Compound	Space group	Method	Effective mass of electrons [m₀]
ordered AlP0.25As0.5Sb0.25	R3m, no. 160	GGA-PBEsol	0.33
AgKTe	P-6m2, no. 187	LDA	0.07